DFT results

At the r²SCAN level, K₂USnO₆ [Fm3̄m, no. 225] shows a splitting of the top two valence bands of 0.00 eV.